Simulation summary

formula  symmetry  method  result
Cu$_2$GeMgSe$_4$  Pmn2$_1$, no. 31  HSE06  computed bandgap energy 1.33 eV
GeMgNa$_2$O$_4$  Pc, no. 7  r2SCAN  total magnetic moment per atom 0.00 μ_B/atom